First-principles data

Task: estimate the harmonic transition-state theory on RPBE//rev-vdW-DF2 result for the reaction CoCp2* → Co(Cp)* + (Cp)* on Co/Si-terminated CoSi(100) precovered with 14.1 Si per nm² (supercell area of 1.56 nm²) (remark: DFT didn't follow the whole path; may be too fast, as any rise to the separated fragments isn't counted).
Answer: log10 of the forward rate constant in s⁻¹ (200 °C) -5.8, log10 of the forward rate constant in s⁻¹ (300 °C) -2.6, log10 of the forward rate constant in s⁻¹ (400 °C) -0.2 and log10 of the reaction probability per collision from the gas (300 °C) -18.6

Task: estimate the PBEsol on r2SCAN geometries result for interstitial Sn in Si-rich a-SiN:H (13 at.% H) (charge state +1, E_F at midgap, averaged over the lowest-energy site of each cell) (remark: not checked against measurements; the glass is a bond-switching model).
Answer: solution energy (against bulk Sn) 2.28 eV and solution energy (against a free Sn atom) -1.29 eV

Q: What does RPBE//rev-vdW-DF2 give for (CH3)2NNH2 on Ru(0001) with 1.3 hfac nm⁻² preadsorbed (1.59 nm² cell, hfac: hexafluoroacetylacetonate) (remark: the same calculation in rev-vdW-DF2 missed its lab check on clean surfaces)?
A: The adsorption energy (negative if bound) is -0.94 eV.

Q: What does r2SCAN+rVV10 give for a shorted capacitor of wurtzite Al0.86B0.14N (0001) between Mo-ended MoN(0001) electrodes (8 cation planes thick, ordered alloy with zigzag chains of the rarer cation, NiAs-type MoN strained to fit the film, single domain, planes counted from the interface that the polarization points away from) (remark: not checked against measurements; the electrode is strained by up to 6.4%; an interface reacted)?
A: The mean cation Bader charge in cation plane 1 is 2.36 e, the mean cation Bader charge in cation plane 2 is 2.36 e, the mean cation Bader charge in cation plane 3 is 2.36 e, the mean cation Bader charge in cation plane 4 is 2.36 e, the mean cation Bader charge in cation plane 5 is 2.36 e and the mean cation Bader charge in cation plane 6 is 2.36 e.

Task: estimate the r2SCAN+rVV10 result for initially bare Si(100), with buckled dimers (p(2×2)), after adsorbing 10.2 I per nm² (1.18 nm² cell) (remark: a rebuilt layer, which a real surface needn't reach; from a provisional projection).
Answer: mean I-Si ICOHP (added I bonded to 1 Si) -5.26 eV and mean I-Si bond order ICOBI (added I bonded to 1 Si) 0.92

Q: What does r2SCAN meta-GGA give for a lattice As atom given an initial recoil energy in Al1 As1 [F-43m, no. 216] (E_PKA = 17.2 eV, one run, T = 0 K, 144 atoms, CN = 4 (Al), initial velocity along [0.17 -1 0.01], 48° off the PKA→bonded neighbor vector, impact parameter b = 1.6 Å to Al 4.4 Å ahead) (remark: not checked against measurements)?
A: The energy stored in the relaxed damage is 7.84 eV.

Q: What does HSE06 on r2SCAN geometries give for diamond (Fd-3m) with 3.12% of the C atoms replaced by Ge (5.5×10²¹ cm⁻³) (neutral dopants in a periodic supercell, undoped r2SCAN lattice parameters, without SOC) (remark: not checked against measurements)?
A: The shift of the valence band edge on doping (aligned at the host's cores) is 0.342 eV, the spectral weight kept by the valence band edge is 85 %, the share of the valence band edge on Ge is 9.2 %, the shift of the conduction band edge on doping (aligned at the host's cores) is -0.021 eV, the spectral weight kept by the conduction band edge is 93 % and the share of the conduction band edge on Ge is 8.3 %.

Q: What does ωB97M-V//r2SCAN+rVV10 give for the reaction Ga(CH3)3(g) → Ga(CH3)2* + CH3* (dissociative adsorption; Ga(CH3)2 goes to the N atom and CH3 to the Al atom) at two top atoms that face each other across a trough (bare Al and bare N) on clean AlN(10-10) surface (1.23 nm² supercell) (remark: r2SCAN+rVV10 missed its lab check on barriers; a higher saddle may lie on the way; the saddle covers only a later part of the step; the saddle covers only part of the step; the saddle may be that of another motion)?
A: The reverse barrier is 0.46 eV.

Q: What does harmonic transition-state theory on r2SCAN+rVV10//rev-vdW-DF2 give for the surface reaction CCHCH2CCCHCHC_ads → CCH2CHC_ads + CCHCHC_ads on Rh(211) with an O precoverage of 5.6 × 10¹⁴ atoms/cm² (supercell area of 1.07 nm²) (remark: the same calculation in rev-vdW-DF2 missed its lab check on clean surfaces' barriers; the layer rearranges into a higher form than its reference, and a lower one may exist; the barrier may be too high, as the path starts above the reactants' lowest state; the saddle has no imaginary mode on a rigid slab; the surface itself rearranges; the search may have missed a lower arrangement of the layer; the slab's lower magnetic state isn't used)?
A: The log10 of the backward rate constant in s⁻¹ (300 °C, per site at unit coverages) is -2.4.

Task: estimate the PBEsol on r2SCAN geometries result for gold substituting for zirconium in C1 Zr1 [Fm-3m, no. 225] (rich limits from the elemental reference phases or the onset of spontaneous vacancy formation, neglecting secondary compound phases) (remark: not checked against measurements).
Answer: solution energy (Zr-rich, Au from bulk Au) 5.98 eV and solution energy (C-rich, Au from bulk Au) 5.01 eV

Task: estimate the B2GP-PLYP-D3(BJ)//ωB97X-D3(BJ) result for the gas-phase dissociative ionization e⁻ + Cr(CO)4(SMe2) → Cr(CO)4⁺ + Me2S + 2 e⁻ (remark: not checked against measurements; a ground state's spin is unsure).
Answer: thermochemical threshold energy at 0 K 9.73 eV

Task: estimate the LC-ωPBE-D3(BJ)/SMD//B3LYP-D4 result for the rupture of the Si–Br bond of the post-halogen-etch silicon model cluster Si(SiH3)3–Br by H3PO4(aq) (explicit solvation by 3 further H2O, 1 mol dm⁻³ etchant, by an associative mechanism) (remark: this method missed its lab check; the change with temperature is unreliable).
Answer: log10 of the Eyring rate per bond in s⁻¹ (80 °C, 1 mol/L of etchant) 7.0 and log10 of the Eyring rate per bond in s⁻¹ (160 °C, 1 mol/L of etchant) 6.3

Q: What does binary-encounter-Bethe (BEB) theory on G0W0 levels//ωB97X-D3(BJ) give for gaseous Co(CO)2(NO)(OH2) (name: aquadicarbonyl(nitrosyl)cobalt) (remark: not checked against measurements; spin-contaminated)?
A: The total electron-impact ionization cross section at 50 eV is 14.0 Å², the total electron-impact ionization cross section at 70 eV is 15.7 Å², the total electron-impact ionization cross section at 100 eV is 16.3 Å², the total electron-impact ionization cross section at 200 eV is 14.4 Å², the total electron-impact ionization cross section at 500 eV is 9.39 Å² and the total electron-impact ionization cross section at 1000 eV is 5.96 Å².

Q: What does r2SCAN on r2SCAN+rVV10 geometries give for an Al atom (bonded to 2 C and Cl, and to O of the surface) of intact adsorbed AlMe2Cl on low-quartz SiO2(0001), bare, siloxane-terminated (surface concentration Γ = 0.70 nm⁻²)?
A: The Bader charge of Al (ground state) is 2.31 e, the Bader charge of Al (with the core hole, counting its charge) is 2.39 e and the adsorbate's gain of Bader electrons with the core hole (which overstates the charge transfer) is 0.11.

Task: estimate the r2SCAN+rVV10//rev-vdW-DF2 result for Ir(MeCp)(chd) adsorbed on Ir(211) precovered with 7.7 CO per nm² (1.82 nm² cell, chd: 1,3-cyclohexadiene) (remark: the same calculation in rev-vdW-DF2 missed its lab check on clean surfaces; an adsorbate's ring lies on the surface, and has nearly left its metal).
Answer: adsorption energy (negative if bound) -2.36 eV

Q: What does RPBE give for diffusion of the pair of substitutional P and a vacancy on Al sites along the Σ5 (310)[001] symmetric tilt grain boundary in θ-CuAl2 (remark: not checked against measurements)?
A: The migration barrier (along [001]) is 1.38 eV, the migration barrier (along [1-30]) is 1.96 eV, the migration barrier in the easiest direction minus the bulk's is 0.57 eV and the migration barrier in the easiest direction minus the bulk's, plus the segregation energy is -0.69 eV.

Q: What does HSE06 on r2SCAN+rVV10 geometries give for Ga-substituted polar orthorhombic ZrO2 with Ga on 6.25% of cation sites and 1.56% of the O sites vacant to compensate it (in-plane lattice fixed to the polar phase's (111) plane at +3% biaxial strain, most stable orientation of this phase, one Zr30Ga2O63 special quasirandom structure) (remark: not checked against measurements; the polar phase is strongly distorted; the best-oriented polar phase is strongly distorted)?
A: The highest filled level relative to the polar Pca21 film's (aligned at the anions) is 0.00 eV and the lowest empty level relative to the polar Pca21 film's (aligned at the anions) is 0.00 eV.

Q: What does PBEsol on HSE06 geometries give for yttrium substituting for zirconium complexed with hydrogen at an interstitial site in Hf1 O4 Zr1 [Pc, no. 7] (polar orthorhombic phase, Hf and Zr in alternate (001) planes, charge -1, spin 1/2, about C1 symmetry, nucleus: Zr with 7 O at 2.11 to 2.28 Å and 1 H at 2.50 Å, with the most spin) (remark: hardly checked against measurements for such a metal; this charge is never the stable one; much of the isotropic part may be the PAW potential's error; the isotropic part is numerically unsure by about 3 MHz; the orbital term is left out, and may be large; the isotropic part lacks core polarization)?
A: The isotropic ⁹¹Zr hyperfine coupling a is 30.2 MHz.

Q: What does LAK ΔSCF on r2SCAN geometries give for an In atom (neighbours O at 2.09, 2.16, 2.18, 2.18, 2.19 and 2.48 Å; nearest metal Ga at 3.12 Å) in amorphous indium gallium zinc oxide with an atomic ratio of In:Ga:Zn = 2:3:1 (quenched, defect-free, sample ID 7) (remark: not checked against measurements; a learned potential made the glass)?
A: The core-level In 3d binding-energy shift (relative to its element's mean in the defect-free film) is 0.09 eV.

Q: What does r2SCAN meta-GGA give for a regular Si-Si bond with added F near the interface of SiO2 on Si0.5Ge0.5(001) strained to Si (1.6 Å into the Si0.5Ge0.5 from interface 1) (remark: one site in one model; shallow levels aren't counted; its depth differs with its charge)?
A: The stable charge with the Fermi level at the VBM of Si0.5Ge0.5 is 1 e and the stable charge with the Fermi level at the CBM of Si0.5Ge0.5 is -1 e.

Q: What does rev-vdW-DF2//r2SCAN+rVV10 give for the reaction Mg (adatom) + Ga (top layer) → Mg (top layer) + Ga (adatom) (incorporation of an adatom) on clean GaSb(110) surface (1.58 nm² supercell) (remark: not checked against measurements; includes a rearrangement of the surface)?
A: The incorporation energy (negative if favourable) is -0.28 eV.

Task: estimate the PBEsol on rescaled r2SCAN geometries result for a suspended (100)-oriented film, 1.91 nm in thickness, of Os1 Si1 [Pm-3m, no. 221] (13 atomic planes thick, silicon outermost on each side) (remark: this method missed its lab check on elements' work functions).
Answer: work function 5.26 eV

Task: estimate the r2SCAN+rVV10 result for the reaction O(g) → O(surface) on initially bare Nb(110), after adsorbing 3.3 O per nm² (0.92 nm² cell) (remark: this method missed its lab check).
Answer: mean reaction energy (from zero up to this coverage) -8.09 eV

Q: What does ωB97M-V/SMD//B3LYP-D4 give for the third transition state in the aqueous cleavage of the Zn-O bond of Zn(OH)(H2O)2-OZn(OH)(H2O)2 (a cluster model of an oxide of In, Ga, Zn or Sn, such as IGZO or ITO) by two HF (3 further explicit waters, etchant at 1 mol/L, its parts already together, a path on which the metal first binds the new group; at this point: H transfer)?
A: The Zn-O Wiberg bond order (bond to the leaving group) is 0.13, the intrinsic atomic orbital charge on the central Zn is 1.57 e and the intrinsic atomic orbital charge on the leaving O is -0.94 e.

Task: estimate the ωB97X-D3(BJ) result for the gas-phase IrCl3 + Si2H6 → Ir(SiH3)2Cl3 oxidative addition transition state (on the triplet surface).
Answer: Si-Si distance (breaking bond) 2.57 Å, Si-Si Mayer bond order (breaking bond) 0.54, Ir-Si distance (shorter forming bond) 2.35 Å, Ir-Si Mayer bond order (shorter forming bond) 0.63, Ir-Si distance (longer forming bond) 2.42 Å and Ir-Si Mayer bond order (longer forming bond) 0.68

Q: What does r2SCAN on HSE06 geometries give for Ba on Hf's site next to W on Hf's site in monoclinic HfO2 [P21/c] (charge -1, spin 1/2, about C1 symmetry, nucleus: Hf with 7 O at 2.04 to 2.30 Å, 3.4 Å from the atom with the most spin) (remark: hardly checked against measurements for such a metal; the isotropic part lacks core polarization)?
A: The isotropic ¹⁷⁷Hf hyperfine coupling a is 26.0 MHz and the axial ¹⁷⁷Hf hyperfine coupling b (A∥ = a + 2b) is 0.95 MHz.

Q: What does PBEsol on HSE06 geometries give for cobalt substituting for lanthanum in hexagonal La2O3 (charge state +2, S = 3, approximately Cs symmetry) (remark: a lower, rearranged state exists; not a gapped ground state in this method)?
A: The net spin on all the Co atoms is 3.01 electrons, the net spin on all the La atoms is 0.07 electrons and the net spin on all the O atoms is 2.92 electrons.

Q: What does r2SCAN meta-GGA give for a suspended (001)-oriented film, 1.18 nm in thickness, of N1 W2 [I41/amd, no. 141] (18 atomic planes, both surfaces ending in W 0.14 Å above the adjacent N plane as cut) (remark: this method missed its lab check on elements' work functions)?
A: The work function is 3.93 eV.

Q: What does rev-vdW-DF2 give for an ordered monolayer of the thiol C12H23F3S (R-SH → RS* + ½ H2, R = 12,12,12-trifluorododecyl) on clean Al(111) (3.63 × 10¹⁴ molecules/cm², 1 per cell) (remark: this kind of calculation missed its lab check; such tilts were far too large)?
A: The tilt of the tails from the surface normal is 48 degrees.

Task: estimate the LAK on r2SCAN geometries result for an O atom (bonded to 2 Ga and 2 Zn; 3.06 Å from the defect) at an O vacancy (charge +2; the missing O was bonded to 2 Ga and 1 Zn; nearest metals Zn at 1.5 Å, Ga at 2.1 Å, Ga at 2.9 Å, Zn at 3.1 Å and Ga at 3.3 Å) in amorphous Ga-Zn mixed oxide with a molar Ga-to-Zn ratio of 1:1 (remark: such values missed their lab check; a learned potential made the glass; includes a lasting rearrangement of the glass).
Answer: quadrupole coupling C_Q of ¹⁷O 2.01 MHz

Q: What does r2SCAN meta-GGA give for an O vacancy (charge +1; the missing O was bonded to 3 Ga; nearest metals Ga at 1.9 Å, Ga at 2.0 Å, Ga at 2.4 Å, Ga at 2.9 Å and In at 3.7 Å) in amorphous In-Ga mixed oxide with a molar In-to-Ga ratio of 1:5 (remark: not checked against measurements; a learned potential made the glass; this form is never the stable one in HSE06)?
A: The standard deviation of the whole ESR pattern from In, Ga and H hyperfine splittings is 58.5 mT, the standard deviation of the whole ESR pattern from In, Ga and H hyperfine splittings (without the nucleus that adds most) is 26.9 mT and the participation ratio of the spin (as a share of a cell of about 180 atoms) is 0.044.

Q: What does r2SCAN+rVV10 give for a single W adatom on Mo(110) with Pd in a quarter of its top layer (remark: the added element's arrangement is assumed)?
A: The distance to the nearest Mo atom (at the easiest hop's saddle) is 2.24 Å, the height above the clean surface's outermost atom (at the easiest hop's saddle) is 1.69 Å, the Bader charge (at the easiest hop's saddle) is 0.07 e and the magnitude of its Hirshfeld spin moment (at the easiest hop's saddle) is 0.00 μB.